Computed values

compound & symmetry & theory & remark & energy of mixing ΔE_mix (reference states: Pb4CdS2Se3 and Pb4CdTe2Se3, both in space group R3m) [meV per atom] \\
\hline
CdPb4TeSSe3 & #6 & DFT-r2SCAN & doubtful: it includes the strain energy of another functional's geometry & 9.599 \\